First-principles data

Q: What does BLYP give for SrPdP (space group P63/mmc)?
A: The DOS near E_F (about ±0.2 eV) is 0.595 states/eV per atom.

Task: estimate the r2SCAN+SOC result for the (100) facet of europium dicarbide (EuC2) (space group No. 139) (3.8 Å film).
Answer: DOS near E_F (about ±0.2 eV) 2.159 states/eV per atom, largest local spin magnetic moment μ_spin 6.448 μB and largest orbital moment magnitude on any atom 0.356 μB